- vanadyl selenite (P21/c): r2SCAN+U ratio of bulk to shear moduli (K/G) 1.79, longitudinal sound velocity vL 5.08 km s⁻¹, transverse sound velocity 2.87 km s⁻¹, average sound velocity 3.20 km s⁻¹, Debye characteristic temperature 406 K, minimum lattice contribution to the thermal conductivity 1.1 W/(m·K)
- Ba1 Ga6 Pt1 (P4/mmm): r²SCAN electronic DOS at the Fermi energy 0.28 per eV per atom